Simulation summary

We ran DFT (r2SCAN) on Fe2ZrSi2 in I4/mmm and found that its near-Fermi-level density of states (DOS, window half-width ≈ 0.2 eV) is 0.686 states/eV per atom.
When ε-FeSi-type nickel monosilicide (+1% [001] uniaxial strain) is calculated with DFT (r2SCAN), the near-Fermi-level density of states (DOS, window half-width ≈ 0.2 eV) is 0.310 states/eV per atom.
We ran DFT-PBE on LaIn$_{3}$ in No. 221 (remark: doubtful: the k-mesh, or the interpolation on it, may be too coarse) and found that its near-Fermi-level density of states (DOS, window half-width ≈ 0.2 eV) is 0.526 states/eV per atom and its ⟨v$_{F}$⟩ is 5.916 10⁵ m/s.
We ran r2SCAN+rVV10 on PtTe2 in P-3m1 and found that its near-Fermi-level density of states (DOS, window half-width ≈ 0.2 eV) is 0.383 states/eV per atom and its ⟨v$_{F}$⟩ is 5.443 10⁵ m/s.
When NaCl-type hafnium(IV) carbide (+2.25% shear, axes [001] and [110]) is calculated with DFT (r2SCAN), the near-Fermi-level density of states (DOS, window half-width ≈ 0.2 eV) is 0.123 states/eV per atom, the energy relative to the unstrained structure is 3.788 meV per atom and the shear stress σ$_{s}$ is 4.328 GPa.
When YGa$_{3}$ in No. 221 is calculated with DFT (LDA), the near-Fermi-level density of states (DOS, window half-width ≈ 0.2 eV) is 0.395 states/eV per atom and the ⟨v$_{F}$⟩ is 7.568 10⁵ m/s.
We ran rSCAN on Nb$_{2}$W$_{2}$Mo in No. 12 (under biaxial strain of -1% in the (001) plane) and found that its near-Fermi-level density of states (DOS, window half-width ≈ 0.2 eV) is 0.492 states/eV per atom.
We ran DFT-PBEsol on Sc$_{2}$TaVAl$_{2}$As$_{2}$ in No. 6 (external pressure of 3 GPa) and found that its near-Fermi-level density of states (DOS, window half-width ≈ 0.2 eV) is 0.344 states/eV per atom.
When MgSnSTe in No. 123 (external pressure of 1 GPa) is calculated with DFT-PBEsol, the near-Fermi-level density of states (DOS, window half-width ≈ 0.2 eV) is 0.098 states/eV per atom.
We ran LAK on AlGeSiO$_{6}$ in No. 3 and found that its near-Fermi-level density of states (DOS, window half-width ≈ 0.2 eV) is 0.742 states/eV per atom.
When HfNb$_{2}$O$_{6}$ in No. 5 (fixed HfTi$_{2}$O$_{6}$ cell) is calculated with revPBE, the near-Fermi-level density of states (DOS, window half-width ≈ 0.2 eV) is 0.612 states/eV per atom.
We ran DFT (LDA) on Ga$_{3}$Li in No. 221 (under biaxial strain of -2.4% in the (111) plane) and found that its near-Fermi-level density of states (DOS, window half-width ≈ 0.2 eV) is 0.316 states/eV per atom, its energy relative to the unstrained structure is 5.180 meV per atom and its average in-plane stress (tensile positive) is -2.635 GPa.
We ran DFT (r2SCAN) on NbMo$_{3}$N$_{4}$ in No. 187 (under biaxial strain of -2% in the (10$\bar{1}$0) plane) and found that its near-Fermi-level density of states (DOS, window half-width ≈ 0.2 eV) is 0.320 states/eV per atom, its energy relative to the unstrained structure is 20.18 meV per atom and its average in-plane stress (tensile positive) is -16.06 GPa.
We ran DFT (LDA) on CoNiCu2 in P3m1 (-1% biaxial strain in the (0001) plane) and found that its near-Fermi-level density of states (DOS, window half-width ≈ 0.2 eV) is 0.928 states/eV per atom, its ⟨v$_{F}$⟩ is 3.164 10⁵ m/s, its spin polarization near the Fermi level is -63.70 % and its largest local spin magnetic moment μ$_{spin}$ is 1.679 Bohr magnetons.
We ran LAK on osmium(VI) oxide in No. 221 and found that its near-Fermi-level density of states (DOS, window half-width ≈ 0.2 eV) is 0.400 states/eV per atom and its ⟨v$_{F}$⟩ is 6.774 10⁵ m/s.
We ran DFT (r2SCAN) on In$_{3}$GaSb$_{4}$ in No. 160 and found that its near-Fermi-level density of states (DOS, window half-width ≈ 0.2 eV) is 0.028 states/eV per atom.
We ran DFT-PBE on delta′-niobium(III) nitride in No. 194 (under biaxial strain of -3% in the (10$\bar{1}$0) plane) and found that its near-Fermi-level density of states (DOS, window half-width ≈ 0.2 eV) is 0.201 states/eV per atom and its ⟨v$_{F}$⟩ is 5.275 10⁵ m/s.
We ran DFT (r2SCAN) on ScCdGe in P63mc and found that its near-Fermi-level density of states (DOS, window half-width ≈ 0.2 eV) is 0.383 states/eV per atom.
We ran PW91 on rutile TaO2 in P42/mnm and found that its near-Fermi-level density of states (DOS, window half-width ≈ 0.2 eV) is 0.422 states/eV per atom.
We ran DFT (r2SCAN) on WMoN$_{2}$ in No. 156 (under biaxial strain of -0.8% in the (0001) plane) and found that its near-Fermi-level density of states (DOS, window half-width ≈ 0.2 eV) is 0.320 states/eV per atom, its energy relative to the unstrained structure is 3.415 meV per atom and its average in-plane stress (tensile positive) is -6.544 GPa.
When rutile niobium(IV) oxide in No. 136 (external pressure of 6 GPa) is calculated with DFT-PBE, the near-Fermi-level density of states (DOS, window half-width ≈ 0.2 eV) is 0.516 states/eV per atom and the enthalpy relative to the fluorite phase is -130.9 meV per atom.
We ran PBE+D3(BJ) on GaAl$_{2}$PN$_{4}$ in No. 25 (fixed GaAl$_{2}$BN$_{4}$ cell) and found that its near-Fermi-level density of states (DOS, window half-width ≈ 0.2 eV) is 0.217 states/eV per atom.
We ran WC on Ni2AuInSb in P3m1 and found that its near-Fermi-level density of states (DOS, window half-width ≈ 0.2 eV) is 0.410 states/eV per atom.
When MnFePtNi in No. 47 ((010) biaxial strain, ε$_{∥}$ = +2.4%, ε$_{⊥}$ = 0) is calculated with DFT-PBEsol, the near-Fermi-level density of states (DOS, window half-width ≈ 0.2 eV) is 1.055 states/eV per atom, the ⟨v$_{F}$⟩ is 2.941 10⁵ m/s, the spin polarization near the Fermi level is -54.30 % and the largest local spin magnetic moment μ$_{spin}$ is 3.433 Bohr magnetons.